WNbS$_{2}$Se$_{2}$ (P$\bar{6}$m2); revPBE; N(E) within ~0.4 eV of E$_{F}$ 0.392 states/eV per atom
wurtzite MgO, N$_{O}$, 4.17% N doping; PBEsol+D3(BJ); net spin magnetic moment per cell 0.998 Bohr magnetons; maximum atom-resolved spin moment 0.498 Bohr magnetons